Compound & Symmetry & Method & Formation energy per atom [eV/atom] \\
\hline
GaBP2 & P-4m2 & RPA@r2SCAN & -0.29 \\
Sr$_{2}$CaB$_{2}$Se$_{6}$ & C2/m & N12 & -0.97 \\